Simulation summary

monoclinic Na3BiO4 (space group P2/c), substitutional Ag impurity at the Na site (AgNa) (site 3 of 3), on 1 of 12 sublattice sites / r2SCAN / substitution energy 3.0 eV
RuCuAl4 (space group R-3m), (11-20) surface, 6.2 Å film / revPBE / electron work function 4.1 eV
beta-brass (CuZn), (110) slab, 14.7 Å slab / PET-OMAD-S (machine-learned potential) / γ_surf 1.3 J/m2
chalcopyrite silver aluminum telluride, substitutional Hg impurity at the Ag site (HgAg), dopant: Hg, 12.5% / HSE06 (remark: doubtful) / computed widest band gap in the vicinity of the Fermi level 0.979 eV / total spin moment per cell 1 μ_B; vs experimental value: undoped AgAlTe2 (chalcopyrite, I-42d): band gap 2.2 eV